Formula; Space group; System; Method; Remark; Result
two-atom system of uncharged Ar and Mn in free space; -; lowest state found, E(AB) − E(A) − E(B); scalar-relativistic ωB97M-V; not checked against measurements; "interaction energy (1.1 Å apart) 49.97 eV; interaction energy (1.2 Å apart) 34.37 eV; interaction energy (1.3 Å apart) 23.89 eV; interaction energy (1.4 Å apart) 16.66 eV; interaction energy (1.5 Å apart) 11.78 eV; interaction energy (1.6 Å apart) 8.275 eV"
amorphous Ga2O3 (a-Ga2O3); -; "Ga atom (neighbours O at 1.80, 1.82, 1.83 and 1.87 Å; nearest metal Ga at 2.96 Å; 3.23 Å from the defect) at an O vacancy (charge +1; the missing O was bonded to 3 Ga; nearest metals Ga at 1.5 Å, Ga at 1.8 Å, Ga at 2.3 Å, Ga at 3.2 Å and Ga at 3.3 Å)"; HSE06 on r²SCAN geometries; "a learned potential made the glass; this form is never the stable one in HSE06"; "net s spin on the atom (in its PAW sphere) -0.002 electrons; net p spin on the atom (in its PAW sphere) -0.003 electrons; net d spin on the atom (in its PAW sphere) 0.000 electrons"
gallium nitride (GaN); -; substitutional platinum impurity at the gallium site (Pt_Ga), total spin moment of 3 μB in the 0 charge state and 2 μB in the -1 charge state; DD-r²SCAN; -; "mass-weighted displacement ΔQ between the charge states (0/-1) 3.92 amu^½ Å; largest displacement of an atom between the charge states (0/-1) 0.25 Å"
a-HfO2 with a surface OH coverage of 6.7 per nm²; -; "reaction [C4H9S]* + HfCp2Cl2 → Cl* + [C4H9S]Hf(C5H5)2Cl (HfCp2Cl2 = dichlorobis(cyclopentadienyl)hafnium) at a full inhibitor layer of butanethiol (bound by BuSH + OH* → C4H9S* + H2O; 3.3 per nm²), less one molecule per cell,, 10 Pa gas pressure, 1.19 nm² cell"; transition-state theory on rev-vdW-DF2//r²SCAN+rVV10; "not checked against measurements; from a constrained structure, not a true saddle; in the adsorbed product the ligand only bridges to the surface; one patch of a glass that a learned potential made; the constraint may raise the top; the products lie above the transition state; with estimated vibrations"; "log10 of the net rate per site in s⁻¹, ignoring competing reactions (150 °C) -4.5; log10 of the net rate per site in s⁻¹, ignoring competing reactions (250 °C) -3.7; log10 of the net rate per site in s⁻¹, ignoring competing reactions (350 °C) -3.2"
gas-phase reaction Bi(NHMe)3 → Bi(NHMe)2 + NHMe; -; -; a collision-limit estimate on PBE0-D3(BJ); not checked against measurements; "log10 of an upper bound on the high-pressure rate constant in s⁻¹ (200 °C) -3.4; log10 of an upper bound on the high-pressure rate constant in s⁻¹ (300 °C) 0.6; log10 of an upper bound on the high-pressure rate constant in s⁻¹ (400 °C) 3.4"
elementary step SiBrI2* + * → SiBrI* + I* on tetragonal WSi2(112) with Si termination; -; -; optB88-vdW//rev-vdW-DF2; not checked against measurements; reaction energy (each species adsorbed separately) -0.57 eV
Ruddlesden–Popper (RP) compound Ca3Ti2O7; -; SG Cmc21, stress = 0, ideal RP axes a ≤ b; r²SCAN+rVV10; "this method missed its lab check; the cell is polar, so this may be a frozen ferroelectric's response"; "soft-mode frequency along a 127 cm-1; soft-mode frequency along b 127 cm-1; soft-mode frequency along c 217 cm-1; soft-mode share of the ionic permittivity along a 0.28; soft-mode share of the ionic permittivity along b 0.28; soft-mode share of the ionic permittivity along c 0.24"
F adsorbed on the Al-terminated (110) surface of θ-CuAl2 (one atom per cell); -; cut with its top layer 1.35 Å above the next (Al) layer, termination variant 1, 163 Å² surface cell; r2SCAN; not checked against measurements; "fraction of reflected electrons that keep their in-plane wavevector 0.87; fraction of electrons reflected into another band 0.22"
H-covered 4H-SiC(0001) with one adatom bound to each topmost Si; -; etch step (*C)3SiH + HF(g) → (*C)2SiHF + *CH (HF breaking the Si-C back bond), 0.98 nm² surface cell; HSE06-D3(BJ)//r²SCAN+rVV10 with a ωB97M-V cluster correction; "not checked against measurements; on the hexagonally stacked one of this polytype's two terraces"; "adsorption energy before reaction (negative if bound) -0.09 eV; reaction energy (from the separated reactants to the product) 0.55 eV"
elementary step CHCHCCHCHC* → CCHCHCCHC* + H* over the silicon-terminated (021) facet of C49-phase TiSi2 (axis convention a < c < b); -; -; rev-vdW-DF2; "this method missed its lab check; the surface itself rearranges"; activation barrier from the adsorbed reactant 0.89 eV
Si2N2O; Cmc21; Al on Si's site next to interstitial H, charge -1, spin 1/2, about C1 symmetry, nucleus: Si with 1 O at 1.62 Å and 3 N at 1.71 to 1.73 Å, 2.89 Å from the atom with the most spin; DD-PBE0 on HSE06 geometries; "this charge is never the stable one; the isotropic part lacks core polarization"; "isotropic ²⁹Si hyperfine coupling a -1.04 MHz; axial ²⁹Si hyperfine coupling b (A∥ = a + 2b) -0.53 MHz"
BH2OCH(CH2N(CH3)2)(CH3)(ad) on the nickel (111) crystal face; -; -; detailed balance with unit sticking on rev-vdW-DF2; this method missed its lab check on binding energies; "log10 of the desorption rate constant in s⁻¹ (200 °C) -0.9; log10 of the desorption rate constant in s⁻¹ (300 °C) 2.4; log10 of the desorption rate constant in s⁻¹ (400 °C) 4.6"
gas-phase dissociative ionization e⁻ + Al(CH2Ph)Cl2 → AlCl2 + CH2Ph⁺ + 2 e⁻; -; -; PBE0-D3(BJ)//ωB97X-D3(BJ); not checked against measurements; thermochemical threshold energy at 0 K 10.14 eV
an isolated pair of neutral Mn atoms; -; lowest electronic state found, relative to the separate atoms; scalar-relativistic Hartree-Fock; not checked against measurements; "interaction energy (1.1 Å apart) 43.91 eV; interaction energy (1.2 Å apart) 31.22 eV; interaction energy (1.3 Å apart) 23.62 eV; interaction energy (1.4 Å apart) 18.18 eV; interaction energy (1.5 Å apart) 13.76 eV; interaction energy (1.6 Å apart) 10.52 eV"
the third intermediate in the aqueous cleavage of the Si-O bond of SiF3-OSiF3 (a cluster model of SiO2) by HF with H3O⁺; -; "3 further explicit waters, etchant at 1 mol/L, its parts already together, associative path; at this point: adduct"; B3LYP-D4/C-PCM; -; Si-O distance (bond to the leaving group) 2.006 Å
gas-phase dissociative electron attachment e⁻ + Cu(NMe2)2 → Cu(NMe2) + NMe2⁻; -; -; ωB97M-V//ωB97X-D3(BJ); not checked against measurements; thermochemical threshold energy at 0 K 1.98 eV
the aqueous half-reaction [MoO2F2(OH)]⁻ + H2O + e⁻ ⇌ [MoOF2(OH)3]²⁻; -; -; LC-ωPBE-D3(BJ)/SMD//B3LYP-D4 with no outer waters and a literature proton hydration energy; "the same calculation in ωB97M-V/SMD missed its lab check; the method's mean absolute error on like measurements is 0.44 V"; standard reduction potential vs SHE -0.60 V
Al on Ga's site with added H near the interface of amorphous HfO2 on amorphous InGaZnO4; -; 6.4 Å into the amorphous InGaZnO4 from interface 1; HSE06; "one site in one model; not checked against measurements"; "binding energy (positive if bound) relative to interstitial H 5.8 Å into the amorphous InGaZnO4 (Fermi level at the VBM of amorphous InGaZnO4) -0.31 eV; binding energy (positive if bound) relative to interstitial H 5.8 Å into the amorphous InGaZnO4 (Fermi level at mid-gap of amorphous InGaZnO4) -0.31 eV; binding energy (positive if bound) relative to interstitial H 5.8 Å into the amorphous InGaZnO4 (Fermi level at the CBM of amorphous InGaZnO4) -0.31 eV"
HNMe2 adsorbed on bare rutile TiO2(110); -; adsorbed without dissociation, 0.87/nm²; r²SCAN+rVV10; depends on the slab's thickness; adsorption energy (negative if bound) -1.77 eV
the aqueous oxidation of the Ge-Si bond of GeH-Si at a corner of a ten-atom cage cut from silicon and capped with H, as on a (111) face, with Si elsewhere (a cluster model of SiGe) by HO2⁻; -; 3 further explicit waters, etchant at 1 mol/L, multistep oxidation; LC-ωPBE-D3(BJ)/SMD//B3LYP-D4; "this method missed its lab check; the change with temperature is unreliable; ωB97M-V's barriers for Ge and SiGe are far above those from measured etch rates"; log10 of the Eyring rate per bond in s⁻¹ (80 °C, 1 mol/L of etchant) -0.4
gaseous SbCl3(thf); -; thf: tetrahydrofuran; PBE0-D3(BJ); -; "shortest Sb-Cl distance (centre to ligand) 2.353 Å; longest Sb-Cl distance (centre to ligand) 2.367 Å; Sb-O distance (centre to ligand) 2.714 Å; intrinsic atomic orbital charge on the central Sb 1.10 e; Bader charge on the central Sb 1.66 e"
TiSi(210) surface step from Si2H6* + Br* to SiH3SiH2* + HBr* (reaction on the Si-terminated slab, bulk cell b < c < a); -; -; r²SCAN+rVV10//rev-vdW-DF2; "not checked against measurements; an adsorbate has partly split"; reaction energy (each species adsorbed separately) 0.96 eV
amorphous multicomponent oxide with In, Ga and Zn cations in a mole ratio of 3:1:2; -; "O atom (neighbours Ga at 1.86 Å (which has 4 O), Zn at 2.06 Å (4 O), In at 2.12 Å (3 O), In at 2.38 Å (6 O); 4.01 Å from the defect) at an O vacancy holding one H (charge 0; as H on metal; the missing O was bonded to 3 In; nearest metals In at 2.0 Å, In at 2.2 Å, In at 2.4 Å, Zn at 3.4 Å and Zn at 3.5 Å)"; HSE06 on r²SCAN geometries; "a learned potential made the glass; it may ionize in a larger cell; this form is never the stable one in HSE06"; "net s spin on the atom (in its PAW sphere) 0.013 electrons; net p spin on the atom (in its PAW sphere) 0.052 electrons"
tetragonal ZrO2; -; copper interstitial (Cu_i); DD-RSH-CAM; "a lower state may be missing; this method missed its lab check on levels"; emission width at 300 K (hole capture at charge +1) 0.75 eV